Formula; Symmetry; System; Functional; Remark; Result
FeB-type hafnium monoboride; No. 62; -; r2SCAN+rVV10; -; magnetic moment per atom 0.00 Bohr magnetons per atom
orthorhombic PtSi; Pnma; -; r²SCAN; -; "elastic shear modulus 76 GPa; Young modulus 202 GPa"
Pb2B2O5; No. 1; -; r²SCAN; -; formation energy per atom -2.06 eV/atom
MgCu5; F-43m; (100) surface; r²SCAN; -; surface energy γ 1.45 J m-2
AlBa3P3; No. 64; -; r²SCAN; -; formation energy per atom -1.24 eV/atom
La3Lu2Ga3O12 garnet; -; -; r²SCAN; -; magnetic moment per atom 0.00 Bohr magnetons per atom
TiZr2O6; No. 136; scandium substitutional on zirconium; r2SCAN, against HSE06's band edges; -; "ionization energy of the deepest defect level, measured from the nearer band edge 0.50 eV; dopant acceptor ionization energy E_A − E_V 0.50 eV"
Sc5Sb4Se; Immm; (010) surface; r2SCAN+rVV10; -; surface energy γ 0.69 J m-2
Ga2Sr3O6; No. 166; -; r²SCAN; -; "ρ_calc 4.63 g/cm^3; E_compound − E_competing phases 54 meV atom⁻¹; cohesive energy 5.14 eV/atom"
Nb5Mg2O9; No. 123; (101) surface plane; r²SCAN; perhaps lowered by a distortion; surface energy γ 0.49 J m-2
MgSb2Te4; No. 166; -; r2SCAN with spin-orbit coupling; -; electronic band gap (r2SCAN meta-GGA, SOC included) 0.35 eV
Pb2Ni2LaCa; No. 164; (0001) surface plane; r²SCAN; on the Ca side of (0001), nearest to Ca and Ni; "dissociative adsorption barrier of gas-phase NH3 (r2SCAN) 0.03 eV; r2SCAN NH3* dissociation barrier 0.73 eV; TS energy for NH3 bond scission calculated with the r2SCAN meta-GGA 0.026 eV; r2SCAN dissociative adsorption energy of NH3 (adjacent fragments) -1.42 eV"
SnZrO4; No. 65; germanium in an interstitial position; r2SCAN, against HSE06's band edges; -; "donor depth below E_c 0.38 eV; ionization energy of the deepest defect level, measured from the nearer band edge 0.60 eV"
CuPd2Ba3; No. 62; (001) surface plane; r2SCAN+rVV10; -; WF 2.50 eV
cesium chlorochromate; No. 14; -; r²SCAN; -; magnetic moment per atom 0.00 Bohr magnetons per atom
TiCu7Sr16O28; No. 1; -; r2SCAN+U; the magnetic order is undecided; magnetic moment per atom 0.02 Bohr magnetons per atom